* hexagonal La₂O₃ (P-3m1), N–Zr defect pair (NO–ZrLa), charge -2, at a 6-fold site of O, Cs symmetry: r²SCAN bond length N-Zr (at the defect) 2.088 Å, net spin moment 0 μB